According to DFT-r2SCAN, the AlPd<sub>3</sub>NiSi<sub>3</sub> (11-20) surface (R3) (no spin) has a specific surface energy of 0.90 J m-2.
According to r2SCAN+rVV10, the GeTe<sub>3</sub> (11-21) surface (P-3m1) has a specific surface energy of 0.31 J m-2.
At the r2SCAN+rVV10 level, the CdBiO<sub>2</sub>Cl (103) surface (P4mm) shows a specific surface energy of 0.60 J m-2.
According to DFT-r2SCAN, the Zn<sub>3</sub>Ir<sub>4</sub>Ti (310) surface (Im-3m) has a specific surface energy of 2.46 J m-2.
At the DFT-r2SCAN level, the V<sub>5</sub>S<sub>8</sub> (201) surface (C2/m) shows a specific surface energy of 0.54 J m-2.
At the DFT-r2SCAN level, the TaGaBa<sub>2</sub>O<sub>6</sub> (10-11) surface (P-3m1) shows a specific surface energy of 1.10 J m-2.
At the r2SCAN+rVV10 level, the In<sub>2</sub>TeS<sub>4</sub> (110) surface (I4/m) shows a specific surface energy of 0.39 J m-2.
According to DFT-r2SCAN, the Zr<sub>30</sub>BeIn<sub>4</sub>CBi<sub>18</sub> (10-10) surface (P31m) has a specific surface energy of 0.97 J m-2.